DFT results

RPBE//rev-vdW-DF2 gives Rh(CO) adsorbed on a MnP-type RhSi(011) slab (axes b < a < c), Si-terminated and precovered with 15.2 Si per nm² (A = 1.58 nm²) (remark: the same calculation in rev-vdW-DF2 missed its lab check on clean surfaces) an energy of formation from Rh(s), CH₄(g), H₂O(g) and H₂(g) of 0.53 eV and a shift in adsorption energy vs. the clean surface (positive if weaker) of -0.99 eV.
HSE06 (relaxed in HSE06) predicts that F on O's site in amorphous InGaZnO4 (cooled at 3 K/ps) (at an O site originally bonded to Zn at 1.96 Å, Ga at 2.02 Å, In at 2.19 Å, In at 2.26 Å, Fermi level at the conduction band minimum, against ½F2 and ½O2) (remark: a learned potential made the glass; not checked against measurements; one site in one model) has an E_f (q = +1) of -0.74 eV.
rev-vdW-DF2 gives CCHCHC adsorbed on the Rh(211) surface precovered with 16.9 × 10^14 O atoms/cm² (A = 1.07 nm²) (remark: this method missed its lab check on clean surfaces; the surface itself rearranges; the layer rearranges into a higher form than its reference, and a lower one may exist; an adsorbed state may be short-lived; the layer has a lower arrangement that the search missed; may include a further rebuilding of the surface; the layer is metastable) a ΔE_f [CH₄(g)/H₂(g) reference] of 5.81 eV and a shift in adsorption energy vs. the clean surface (positive if weaker) of 2.12 eV.
RPBE//rev-vdW-DF2 gives Me-amd adsorbed on Si-terminated NiSi2(111) precovered with 15.6 Si per nm² (1.15 nm² cell, Me-amd: N,N'-dimethylacetamidinate) (remark: the same calculation in rev-vdW-DF2 missed its lab check on clean surfaces; the surface itself rearranges; the layer rearranges into a lower form than its reference) a formation energy referenced to gas-phase CH₄, NH₃ and H₂ of 4.59 eV.
HSE06 hybrid DFT gives interstitial H in non-crystalline In-W oxide of metal ratio In:W = 14:1 (mean across sites, E_F at CBM, reservoir ½H₂) (remark: a learned potential made the glass; not checked against measurements; single trapped electrons weren't searched, and may be lower in hybrids) an E_f (q = +1) of -1.02 eV and a formation energy in charge state -1 (hydride configurations only for charge -1) of 1.32 eV.
RPBE//rev-vdW-DF2 predicts that AlClF* on Al-terminated Ni₂Al₃(10-11) (remark: the same calculation in rev-vdW-DF2 missed its lab check) has an energy of formation from Al(s), HCl(g), HF(g) and H₂(g) of -3.20 eV.
RPBE//rev-vdW-DF2 predicts that OH adsorbed on Ir(111) precovered with 1.2 (EtCp) per nm² (1.61 nm² cell) (remark: the same calculation in rev-vdW-DF2 missed its lab check on clean surfaces) has a ΔE_f [H₂O(g)/H₂(g) reference] of 0.58 eV.
rev-vdW-DF2 predicts that CH₂C(O)CHC(O)O/Pt(111) (remark: this method missed its lab check) has a formation energy referenced to gas-phase CH₄, H₂O and H₂ of 5.65 eV.
HSE06 hybrid DFT gives a near-interface V_As in a pseudomorphic Al₀.₂₅Ga₀.₇₅As/GaAs(001) heterostructure (5.0 Å into the Al0.25Ga0.75As from interface 1, at a site bonded to 1 Al + 3 Ga, Fermi level at the VBM of GaAs, against grey As) (remark: one site in one model; includes a wider rearrangement of the stack; not checked against measurements) an E_f (q = 0) of 3.83 eV and an E_f (q = -1) of 4.44 eV.
rev-vdW-DF2 predicts that CHCHC on Ru/Si-terminated RuSi(110) (CsCl type) with 14.4 Si/nm² precoverage (A = 0.97 nm²) (remark: this method missed its lab check on clean surfaces) has a ΔE_f [CH₄(g)/H₂(g) reference] of 3.57 eV and a shift in adsorption energy vs. the clean surface (positive if weaker) of -0.25 eV.
HISS gives the Al_Si substitutional defect near the SiO₂/Al₀.₂₅Ga₀.₇₅N interface, polar-face model (3.7 Å into the amorphous SiO2 from interface 1, the metal face, (0001), of Al0.25Ga0.75N against SiO2, at a site bonded to 4 O, Fermi level at the VBM of Al0.25Ga0.75N, against fcc Al and Si) (remark: one site in one model; a hybrid's energy for a metal is a doubtful reference; not checked against measurements) an E_f (q = -1) of 3.61 eV.
HISS gives interstitial H near the interface of GeO2 on Ge(001) (0.3 Å into the amorphous GeO2 from interface 2, bonded to 1 O at charge +1, bonded to 1 O at charge -1, Fermi level at the VBM of Ge, against H2 molecules) (remark: one site in one model; not checked against measurements) an E_f (q = +1) of -0.13 eV.
RPBE//rev-vdW-DF2 predicts that adsorbed SiF on tetragonal WSi₂(112) (Si termination, 4.8 Cl/nm² preadsorbed) (A = 1.24 nm²) (remark: the same calculation in rev-vdW-DF2 missed its lab check on clean surfaces) has a formation energy referenced to gas-phase HF, SiH₄ and H₂ of -0.83 eV.
HISS predicts that interstitial-type N defect near the boundary of non-crystalline Al₂O₃ on non-crystalline InGa₃Zn₂O₈ (0.7 Å into the amorphous InGa3Zn2O8 from interface 2, bonded to 1 In + 2 O at charge +3, bonded to 1 Ga + 1 O + 2 Zn at charge -1, Fermi level at the VBM of amorphous InGa3Zn2O8, against N2 molecules) (remark: one site in one model; includes a wider rearrangement of the stack; not converged with the cell's size; not checked against measurements) has an E_f (q = +3) of -4.81 eV.
r2SCAN+rVV10//rev-vdW-DF2 predicts that CH₂CH₂I adsorbed on the Mo(110) surface precovered with 5.3 × 10^14 Br atoms/cm² (A = 1.12 nm²) (remark: the same calculation in rev-vdW-DF2 missed its lab check on clean surfaces; the layer rearranges into a higher form than its reference, and a lower one may exist; an adsorbed state may be short-lived) has a formation energy referenced to gas-phase CH₄, HI and H₂ of 1.15 eV and a shift in adsorption energy vs. the clean surface (positive if weaker) of 0.22 eV.
optB88-vdW//rev-vdW-DF2 gives atomic H adsorbed on Co/Si-terminated CoSi(100) precovered with 1.3 iPr-amd per nm² (1.56 nm² cell, iPr-amd: N,N'-diisopropylacetamidinate) (remark: the same calculation in rev-vdW-DF2 missed its lab check on clean surfaces) a H₂(g)-referenced formation energy of -0.21 eV.